First-principles data

Crystal, Method, Remark, Log10 of the binding constant at 25 °C
displacement of one H2O from aqueous [Ga(H2O)6]³⁺ by Cl⁻ to form [GaCl(H2O)5]²⁺, r²SCAN-D4/SMD//B3LYP-D4 with no outer waters, the same calculation in ωB97M-V/SMD missed its lab check; the method's mean absolute error on like measurements is 8.8 log units, 12.0
stepwise complex formation reaction [SnCl2(H2O)4]²⁺ + Cl⁻ ⇌ [SnCl3(H2O)3]⁺ + H2O in aqueous medium, PBE0-D3(BJ)/SMD//B3LYP-D4 with no outer waters, the same calculation in ωB97M-V/SMD missed its lab check; the method's mean absolute error on like measurements is 8.8 log units, 18.6